Simulation summary

With r²SCAN, we obtain for TiAl (space group R-3m) a mean atomic volume of 16.1 Å^3/atom. With r²SCAN+D4, we obtain for Y4As2Se3 (space group P-3m1) a mean atomic volume of 26.9 Å^3/atom.